Calculated properties

elementary step CH2CCH2* + * → CH2CCH* + H* on NiSi2(111) with Si termination by harmonic transition-state theory on optB88-vdW//rev-vdW-DF2 (remark: the same calculation in rev-vdW-DF2 missed its lab check on barriers) → log10 of the forward rate coefficient in s⁻¹ at 200 °C -2.0, log10 of the forward rate coefficient in s⁻¹ at 300 °C 0.7, log10 of the forward rate coefficient in s⁻¹ at 400 °C 2.6, lg(k_rev/s⁻¹) at 300 °C, site-normalised, unit coverages 6.2, reactive sticking coefficient at 300 °C (log10) -0.8
the reaction BBB* → B2* + B* on Ni-terminated δ-Ni2Si(100) (axes b < a < c) by harmonic transition-state theory on r²SCAN+rVV10//rev-vdW-DF2 (remark: the same calculation in rev-vdW-DF2 missed its lab check on barriers; the saddle has no imaginary mode on a rigid slab; the surface itself rearranges) → log10 of the forward rate coefficient in s⁻¹ at 200 °C 6.1, log10 of the forward rate coefficient in s⁻¹ at 300 °C 7.3, log10 of the forward rate coefficient in s⁻¹ at 400 °C 8.1, lg(k_rev/s⁻¹) at 300 °C, site-normalised, unit coverages 11.0
the reaction CH3CHCHCH2* → CH2CHCHCH2* + H* on Rh(211) by harmonic transition-state theory on r²SCAN+rVV10//rev-vdW-DF2 (remark: the same calculation in rev-vdW-DF2 missed its lab check on barriers; the slab's lower magnetic state isn't used) → log10 of the forward rate coefficient in s⁻¹ at 200 °C 11.5, log10 of the forward rate coefficient in s⁻¹ at 300 °C 11.6, log10 of the forward rate coefficient in s⁻¹ at 400 °C 11.8, lg(k_rev/s⁻¹) at 300 °C, site-normalised, unit coverages 6.9
loss of one H atom from a ligand of adsorbed Ru(acac)2 yielding Ru(CH3C(O)CHC(CH2)O)(acac)* and H* on Ru(0001), acac: acetylacetonate by harmonic transition-state theory on rev-vdW-DF2 (remark: this method missed its lab check on barriers) → log10 of the forward rate coefficient in s⁻¹ at 200 °C 11.9, log10 of the forward rate coefficient in s⁻¹ at 300 °C 12.1, log10 of the forward rate coefficient in s⁻¹ at 400 °C 12.3, lg(k_rev/s⁻¹) at 300 °C, site-normalised, unit coverages 4.9